tetragonal CoRuAl₂ in #123, -1.5% uniaxial strain along [001]
functional: MACE-MPA-0 (machine-learned potential)
average volume per atom: 12.6 Å3/atom

triclinic Al₂Ga₄P₃As₃ in #1, -1% uniaxial strain along [010]
functional: DFT (PBEsol)
remark: doubtful: the result may have an error that comes from the set-up or the analysis
hole effective mass (harmonic mean over directions): 0.199 m_e

rhombohedral Al₂NP in #160, +3% biaxial strain in the (0001) plane
functional: r2SCAN meta-GGA
remark: doubtful: so small a gap may close between the k-points
computed band gap: 0.08 eV

HfTiS4 in P2/m, +2.25% shear strain between [010] and [001]
functional: PBE+D3(BJ)
average nearest-neighbor distance: 2.444 Å
minimum first-shell distance around S: 2.430 Å
longest S–X distance (X = first-shell neighbor): 2.525 Å